PBEsol predicts that GaIn3N4 (space group Imm2) has a calculated band gap E_g of 0.00 eV.